Calculated properties

Calculations on AlMnZr (space group Amm2, #38) with r2SCAN yield a nearest-neighbour spacing d(Mn–Mn) of 2.54 Å, a dNN(Mn–Al) of 2.57 Å, a dNN(Zr–Al) of 3.05 Å and a dNN(Zr–Mn) of 3.05 Å.
With r2SCAN, we obtain for AlBa2Pd6Sn (space group C2/m, #12) a dNN(Pd–Al) of 2.51 Å, a dNN(Pd–Sn) of 2.65 Å and a dNN(Ba–Pd) of 3.27 Å.
Calculations on C14H12CdN6O2S2 (space group P2_1/c, #14) with r²SCAN+rVV10 yield a dNN(Cd–N) of 2.32 Å.
With r2SCAN, we obtain for La12MgNi6 (space group Im-3, #204) a nearest-neighbour spacing d(Ni–Ni) of 2.56 Å, a dNN(La–Ni) of 2.74 Å and a dNN(La–Mg) of 3.72 Å.
Calculations on FeP4Ru (space group P2/m, #10) with r2SCAN yield a nearest-neighbour spacing d(P–P) of 2.23 Å, a dNN(Fe–P) of 2.25 Å and a dNN(Ru–P) of 2.35 Å.
With r2SCAN, we obtain for YAg2 (space group Imma) a nearest-neighbour spacing d(Ag–Ag) of 2.71 Å and a dNN(Y–Ag) of 3.10 Å.
With r2SCAN, we obtain for In6Pd5Pt (space group Cmmm, #65) a dNN(Pd–In) of 2.79 Å and a dNN(Pt–In) of 2.83 Å.
With r²SCAN+rVV10, we obtain for AcLaNa2Te4 (space group P2/m, #10) a dNN(La–Te) of 3.24 Å, a dNN(Na–Te) of 3.25 Å and a dNN(Ac–Te) of 3.31 Å.